Simulation summary

compound; symmetry; system; functional; remark; result
bare Mo(110); -; band of the symmetric Mo-C stretch of C bonded to three Mo and O (one mode per cell) at the reacting site after the step W(CO)6 → W(CO)5* + CO*, 1.1 nm² cell; rev-vdW-DF2; "not checked against measurements; the product may have lower forms"; surface-normal component of the infrared intensity per cell 0.0 km/mol
gaseous Mo(CO)4(py); -; name: tetracarbonyl(pyridine)molybdenum; ωB97M-V without VV10//ωB97X-D3(BJ); not checked against measurements; static isotropic electronic polarizability α_iso 26.3 Å3
O-site Cl in amorphous Ga-Zn mixed oxide ([Ga]:[Zn] = 5:1); -; at the position of a host O atom formerly bound to Ga (1.79 Å), Ga (1.88 Å) and Ga (1.91 Å); HSE06 (relaxed in HSE06); "a learned potential made the glass; not checked against measurements; one site in one model"; Fermi level, counted upwards from the conduction band minimum, at which the ion takes two electrons and parts into a neutral O vacancy and a distant ion (charge +1) -0.86 eV
amorphous In-Zn-O with In:Zn = 1:3; -; "Zn atom (bonded to 4 O; 3.60 Å from the defect) at interstitial H (charge +1; as a hydroxyl; nearest metals Zn at 2.4 Å, Zn at 2.5 Å, In at 2.6 Å, In at 2.7 Å and In at 2.7 Å)"; LAK on r²SCAN geometries; "such values missed their lab check; a learned potential made the glass"; ⁶⁷Zn quadrupole coupling constant (C_Q) 20.3 MHz
CH3 adsorbed on Ir(211) precovered with 9.1 CO per nm²; -; 1.09 nm² cell; rev-vdW-DF2; this method missed its lab check on clean surfaces; "energy of adsorption (negative = exothermic) -1.86 eV; E_ads − E_ads(clean surface), positive if weaker 0.85 eV"
the first transition state in the aqueous cleavage of the Ge-Ge bond of Ge(OH)3-GeH3 (a cluster model of germanium) by HF2⁻ with NH4⁺; -; "3 further explicit waters, etchant at 1 mol/L, its parts already together, associative path; at this point: Ge-F forms and H transfer"; B3LYP-D4/C-PCM; -; "interatomic distance r(Ge-Ge) for the bond to the departing group 2.429 Å; absolute value of the imaginary frequency 71 cm^-1; incipient Ge–F bond length 2.655 Å; angle θ between the incipient bond and the bond to the leaving group (LG) 79 °"
amorphous SiO2 with 4.1 Si-CH3 per nm²; -; "Hf atom (in C12H28HfO4; bonded to 4 O, and to O of the surface) of reacted Hf(OiPr)4 (split into C9H21HfO3 (on O) and C3H7O (on Si)), coverage 0.34 per nm²"; r²SCAN on r²SCAN+rVV10 geometries; "one small patch, and a learned potential made the glass; other products may be lower"; "Bader atomic charge q(Hf) in the electronic ground state 2.59 e; QTAIM charge of Hf in the presence of the core hole, including the hole's charge 2.73 e; adsorbate Bader electron gain in the core-hole state (overstates charge transfer) 0.20"
the gas-phase reaction Mo((CH3)3CN)2(N(CH3)2)2 + SiH3OH → Mo((CH3)3CN)2(N(CH3)2)(OSiH3) + HN(CH3)2; -; "second reactant: a molecular model of a lone silanol, in its smallest model; surface modeled: silica"; ωB97M-V//ωB97X-D3(BJ); -; "Eckart tunnelling correction κ for the highest-energy TS at 100 °C 1; Eckart tunnelling correction κ for the highest-energy TS at 200 °C 1; Eckart tunnelling correction κ for the highest-energy TS at 300 °C 1; Eckart tunnelling correction κ for the highest-energy TS at 400 °C 1"
amorphous SiO2 with an amorphous Al2O3 overlayer; -; "O vacancy (charge 0; 2.9 Å into the amorphous SiO2 from the interface; nearest its centre are Si at 1.2 Å, Si at 1.3 Å and O at 2.3 Å) in a stack"; PBEsol on HSE06 geometries; "atoms' shifts narrowly missed their lab check; one small model of the interface"; "initial-state O 1s core-level shift (CLS) in binding energy due to the defect for a single atom at 2.6 Å from its centre (lower in value of 2 inequivalent sites there) 0.07 eV; initial-state O 1s BE shift due to the defect for the atom with the higher of 2 distinct values 2.6 Å from its center 0.14 eV; initial-state O 1s binding energy shift due to the defect, for a single atom 2.9 Å from the defect centre 0.04 eV; initial-state O 1s binding energy shift due to the defect, for a single atom 3.5 Å from the defect centre -0.13 eV; initial-state Si 2p binding energy shift due to the defect, for a single atom 3.7 Å from the defect centre -0.06 eV; initial-state Si 2p core-level shift (CLS) in binding energy due to the defect for a single atom at 3.8 Å from its centre (lower in value of 2 inequivalent sites there) 0.13 eV"
aqueous oxidation of the Si-Si bond of SiH(NH2)2-SiH3 (a cluster model of silicon-rich nitride) by peracetic acid; -; stepwise oxidative pathway, 1 M etchant, 3 added explicit waters; ωB97M-V/SMD//B3LYP-D4; this method missed its lab check; "Gibbs free energy of association of the separated reactants into the reactant complex at 25 °C 20.4 kJ/mol; G(TS1) − G(separated reactants) for Si–O formation at 25 °C 32.8 kJ/mol; ΔG(separated reactants → intermediate adduct) at 25 °C -16.8 kJ/mol; G(TS2) − G(separated reactants), 2 Si–O bonds form, Si–Si breaks, O–O breaks, 25 °C 12.3 kJ/mol; G_rel of the product complex (25 °C, reference: infinitely separated reactants) -590.9 kJ/mol"
adlayer of CN on Al/Cu-terminated θ-CuAl2(101); -; 1.41 nm² surface supercell; RPBE//rev-vdW-DF2; not checked against measurements; adsorbate formation energy, averaged over all adsorbates at 0.7/nm², with respect to CH4(g), NH3(g) and H2(g) 2.80 eV
monoclinic hafnium oxide; P21/c; Ba-on-Hf substitution paired with an O vacancy (BaHf–VO), O site with 3 Hf ligands, mean bond length 2.08 Å, net spin moment 0 μB when the charge is +2 and 1 μB when it is +1; DD-r²SCAN; one charge is never the lowest (negative U); "(+2/+1) double donor level above the valence band 1.45 eV; (+2/+1) double donor level below the conduction band 5.13 eV"
bare Al(111); -; C atom (bonded to H and 2 O, and to Al of the surface) of intact adsorbed HCOOH, coverage 0.91 per nm²; RPBE ΔSCF on r²SCAN+rVV10 geometries; not checked against measurements; ΔBE(C 1s) vs. C bonded to H and 2 O in HCOOH(g) (adsorbate-free surface work function added) -5.11 eV
hexagonal La2O3; P-3m1; N on O's site next to Zr on La's site, in its lowest form at each charge; HSE06; not checked against measurements; "hydrostatic strain-induced shift in formation energy for charge state q = 0 at ΔV/V = -1.5% -38 meV; hydrostatic strain-induced shift in formation energy for charge state q = 0 at ΔV/V = +1.5% 18 meV; strain-induced shift in formation energy under -2% in-plane biaxial strain on (001), charge state q = 0 -172 meV; strain-induced shift in formation energy under +2% in-plane biaxial strain on (001), charge state q = 0 116 meV; ΔE_form (-1% strain, uniaxial stress ∥ [100], q = 0, most stable orientation) -17 meV; ΔE_form (+1% strain, uniaxial stress ∥ [100], q = 0, most stable orientation) 6 meV"
SiH3N(CH3)2 coadsorbed with a pre-existing Cp adlayer (1.9 per nm²) on Co/Si-terminated CoSi(100); -; 1.56 nm² surface supercell; r²SCAN+rVV10//rev-vdW-DF2; "the same calculation in rev-vdW-DF2 missed its lab check on clean surfaces; it may split as it lands; an adsorbed state may be short-lived; the slab's lower magnetic state isn't used; the clean surface's cell may differ in width"; E_ads − E_ads(clean surface), positive if weaker 0.19 eV
polar orthorhombic (Pca21) ZrO2 with Ce on 6.25% of the cation sites; -; (001) film at +2% biaxial strain, one quasi-random Zr30Ce2O64 cell, uniform polarization reversal with the polar and spacer layers swapping roles; r²SCAN+rVV10; the band's highest image may be no saddle; "saddle-point volume per cation site 35.42 Å3; calculated band-gap energy (at the transition state) 2.56 eV"
regular Si-O bond near the interface of HfO2/nitrided SiO2 on Si(001); -; 1.4 Å into the amorphous SiO2 from interface 2, the first interface of SiO2 with HfO2, total charge 0, reaction: Si-O + H2O → Si-OH + H-O; HISS; "one path at one site in one model; the reactants have a lower arrangement; not checked against measurements"; formation energy of the initial state from the neutral site and gas-phase H2O -0.10 eV
a (101) superlattice of rutile TiO2 and GeO2; -; 3 and 1 cation planes in turn, stress-free, space group P21/c, the ideal rutile cell's axes, single domain at 0 K and fixed strain; LDA; "the same calculation in r2SCAN+rVV10 missed its lab check; undoped rutile TiO2 comes out much too soft"; "average static dielectric constant 71.3; static dielectric constant perpendicular to the layers 51.2; static ε_r (E ∥ a) 74.6; ε_b(0) 74.2; static k value in the c direction 65.2"
polar orthorhombic (Pca21) Hf0.5Zr0.5O2 with Zn on 3.12% of the cation sites and compensating vacancies on 1.56% of the O sites; -; (001) film at +2% biaxial strain, one quasi-random Zr16Hf15ZnO63 cell, uniform polarization reversal with oxygen crossing the cation planes, through Pbcm; r²SCAN+rVV10; -; "saddle-point volume per cation site 33.42 Å3; calculated band-gap energy (at the transition state) 3.47 eV"
MFM capacitor at V = 0 (film: Pca21 Hf0.5Zr0.5O2 (001), both electrodes: ZrN (111) with N termination); -; 8 cation layers, ordered alloy, rock-salt ZrN strained to match the film, abrupt interfaces, single domain, polarization referenced to cubic fluorite; LDA on r²SCAN+rVV10 geometries; "not checked against measurements; the electrode is strained by up to 6.7%; an electrode reconstructed"; electric field in the film perpendicular to the interfaces (positive in the polarisation direction) 2.7 MV/cm
amorphous Ga2O3; -; "O atom (of a hydroxyl; neighbours Ga at 1.92 Å (which has 3 O), Ga at 1.96 Å (5 O); H at 0.978 Å; 0.98 Å from the defect) at interstitial H (charge -1; as a hydroxyl; nearest metals Ga at 2.5 Å, Ga at 2.5 Å, Ga at 2.8 Å, Ga at 2.9 Å and Ga at 3.1 Å)"; HSE06 on r²SCAN geometries; "such values missed their lab check; a learned potential made the glass; metals trap two of the electrons"; "electric quadrupole coupling constant C_Q of the O-17 nucleus 7.07 MHz; asymmetry parameter η of the electric field gradient tensor 0.32"
cubic carbon (C); Fd-3m; Ge substitutional paired with a N substitutional (GeC–NC), charge-state-specific ground-state geometry; r2SCAN; -; "V_rel (q = -1, E_F = VBM) 13.1 Å3; trace of the relaxation volume tensor for q = -1, E_F at the CBM 12.3 Å3; min. slope of formation energy vs. (001) biaxial tensile strain across orientational variants of the defect, q = -1, E_F = VBM -771 meV/%; largest (most positive) strain derivative of the formation energy among defect orientations, (001) biaxial tension, charge state -1, Fermi level at the valence band maximum -437 meV/%; lowest slope of formation energy vs. tensile strain among defect orientations, uniaxial stress along [110], charge -1, Fermi level at the valence band maximum -510 meV/%; formation energy change per unit tensile strain under [110] uniaxial stress, highest value over orientations, q = -1, E_F at the valence band maximum -186 meV/%"
the aqueous cleavage of the Ge-Si bond of Ge(OH)2F-SiH3 (a cluster model of SiGe) by F⁻; -; 3 further explicit waters, etchant at 1 mol/L, associative path; PBE0-D3(BJ)/SMD//B3LYP-D4; this method missed its lab check; G(TS1) − G(separated reactants) for Ge–F formation at 25 °C 14.3 kJ/mol
antiparallel bilayer of CdI2-type ZnI2 with its upper layer shifted 5/12 of the cell's long diagonal from AbC CbA stacking; -; sites lettered from the bottom, anions in capitals, AbC AcB is at 1/3; r²SCAN+rVV10; not checked against measurements; "E − E(AbC AcB) 7.49 meV per unit cell; interlayer separation measured between the facing planes of atoms 3.640 Å; electrostatic potential of the top vacuum region relative to the bottom one 1.4 mV"
amorphous Ga-Zn oxide (Ga:Zn = 1:2); -; "O atom (bonded to 1 Ga and 3 Zn; 3.44 Å from the defect) at interstitial H (charge -1; as a hydroxyl; nearest metals Zn at 2.2 Å, Zn at 2.4 Å, Zn at 2.4 Å, Zn at 2.5 Å and Zn at 2.6 Å)"; r2SCAN; "such values missed their lab check; a learned potential made the glass; metals trap two of the electrons, and in HSE06 such forms are almost never as stable as charge +1; includes a lasting rearrangement of the glass"; "electric quadrupole coupling constant C_Q of the O-17 nucleus 3.07 MHz; asymmetry parameter η of the electric field gradient tensor 0.77"
otherwise uncovered GaP(110); -; reaction Cl* + H* → HCl(g) (recombinative desorption) at two top atoms that face each other across a trough (Ga-Cl and P-H), 1.25 nm² surface cell; HSE06-D3(BJ)//r²SCAN+rVV10; not checked against measurements; "energy of reaction including desorption of the gaseous product 1.41 eV; reaction energy to the adsorbed products, before desorption 1.02 eV; energy change on desorption of the product molecule (adsorbed → gas) 0.39 eV"
clean Rh(111); -; band of the antisymmetric C-H stretch of CH3 bonded to Al (2 modes per cell) at the reacting site after the step AlMe3 → AlMe2* + Me*, 1.0 nm² supercell; r²SCAN+rVV10; "such values missed their lab check in r2SCAN+rVV10; the product may have lower forms"; "harmonic wavenumber of the lowest mode in the band 3088 cm^-1; max. harmonic freq. in the band 3096 cm^-1"
clean Cu(110); -; "band of the skeletal bend at N bonded to two C and two Cu (mixed with the symmetric Cu-N stretch of N bonded to two C and two Cu; rock of CH3 bonded to N; one mode per cell) at the reacting site after the step SiMe3(NMe2) → SiMe3* + NMe2*, 1.1 nm² supercell"; r²SCAN+rVV10; "not checked against measurements; the product may have lower forms"; surface-normal component of the infrared intensity per cell 0.5 km/mol
protonolysis reaction MoCl4(g) + H2O2(g) → Mo(OOH)Cl3(g) + HCl(g); -; -; PW6B95-D3(BJ)//ωB97X-D3(BJ); the same calculation in ωB97M-V missed its lab check on activation energies; enthalpic barrier at 298 K from infinitely separated reactants along the triplet reaction path 8.0 kJ/mol
1st TS for Ti-O cleavage with HF2⁻(aq) as the etching species and the TiF3-OTi(OH)3 cluster standing in for TiO2; -; "3 further explicit waters, etchant at 1 mol/L, a path on which the metal first binds the new group; at this point: Ti-F forms and H transfer"; ωB97M-V/SMD//B3LYP-D4; -; Wiberg bond index of the forming Ti–F bond 0.06
the sublimation 1/2 Sr2(iPr-guan)4(s) → SrC18H40N6(g); -; molecular crystal, space group P-1, 2 formula units per primitive cell; rev-vdW-DF2; "this method missed its lab check on differences between like compounds; this functional's sublimation energies depend on the pseudopotentials"; "vibrationless sublimation energy Δ_subE at 0 K 205.4 kJ/mol; Δ_subH at 298 K (approximated by static Δ_subE − 2RT) 200.4 kJ/mol"
wurtzite gallium nitride; P63mc; Fe-on-Ga substitution paired with a Mg-on-Ga substitution (FeGa–MgGa), charge 0, spin 2, about Cs symmetry, nucleus: Ga with 4 N at 1.94 to 1.99 Å, 3.18 Å from the atom with the most spin, mean of 2 alike; HSE06; the isotropic part lacks core polarization; "⁶⁹Ga principal hyperfine coupling constant (smallest in magnitude) 10.8 MHz; intermediate-magnitude principal value of the ⁶⁹Ga hyperfine tensor 11.3 MHz; ⁶⁹Ga A-tensor eigenvalue of largest magnitude 13.1 MHz"